Computed values

Q: What does PBE+D3 give for CeK2O8P2 (I4_1/amd)?
A: The formation energy per atom is -2.61 eV per atom.